According to r2SCAN on r2SCAN+rVV10 geometries, an isolated slab with 8 metal-atom layers built from bulk ferroelectric Pca21 ZrO2 in the (011) orientation (polar axis c, with 1 × (3 O replaced by 2 N) on each face per 38 Å² cell) (remark: not checked against measurements) has an energy of the crystal that it was cut from relative to the bulk monoclinic (P21/c) phase of 50.0 meV per cation.
According to PBEsol on r2SCAN+rVV10 geometries, an isolated slab with 2 metal-atom layers built from bulk ferroelectric Pca21 Hf0.5Zr0.5O2 in the (001) orientation (polar axis c, Hf and Zr in alternate planes, in-plane lattice relaxed, with areas as cut, bare, faces named by its polarization as cut) (remark: not checked against measurements) has an energy of the crystal that it was cut from relative to the bulk monoclinic (P21/c) phase of 55.8 meV per cation.
At the one-shot HSE06 on r2SCAN+rVV10 orbitals and geometries level, an isolated slab with 5 metal-atom layers built from bulk ferroelectric Pca21 HfO2 in the (111) orientation (polar axis c, with 1 × (O replaced by 2 Cl) on each face per 45 Å² cell) (remark: not checked against measurements) shows an energy of the crystal that it was cut from relative to the bulk monoclinic (P21/c) phase of 71.9 meV per cation and a change in ionisation energy from the bare film (from the bulk band edge, mean of both faces) of 0.78 eV.